First-principles data

Calculations on a Ge monovacancy in the vicinity of the Si0.75Ge0.25(110)/SiO2 interface with Si0.75Ge0.25 epitaxially strained to Si (6.8 Å into the Si0.75Ge0.25 from interface 1, at a site bonded to 1 Ge + 3 Si) with HSE06 (remark: one site in one model; a nearby site is lower; a lower state of another sort isn't counted; this method missed its lab check) yield a Franck–Condon (vertical) charge transition level, 0 → -1, above the Si0.75Ge0.25 valence band edge of 0.71 eV, a lattice relaxation energy following the vertical 0 → -1 transition of 0.21 eV, a Franck–Condon (vertical) charge transition level, -1 → 0, above the Si0.75Ge0.25 valence band edge of 0.29 eV, a lattice relaxation energy following the vertical -1 → 0 transition of 0.20 eV and a mass-weighted displacement ΔQ between charge states 0 and -1 of 4.8 amu^½ Å.